Computed values

r²SCAN gives Pb5 S2 Se4 Sn3 Te2 (I4/mmm, #139) a density of states within about 0.4 eV of the Fermi level of 0.051 states/eV per atom.

mBEEF gives In1 Ni1 Y1 (P31m, #157) a density of states within about 0.4 eV of the Fermi level of 0.681 states/eV per atom.